Computed values

When RuInPb (Imma) is calculated with PBEsol (remark: doubtful: the cell and its end members may not have kept one structure), the excess enthalpy over a mechanical mixture of P4/mmm RuIn2 and P4/mmm RuPb2 is 22.88 meV atom⁻¹. We ran r2SCAN on PbIn3Ru2 (Fmmm) (remark: doubtful: the cell and its end members may not have kept one structure) and found that its excess enthalpy over a mechanical mixture of P4/mmm RuIn2 and P4/mmm RuPb2 is 16.07 meV atom⁻¹.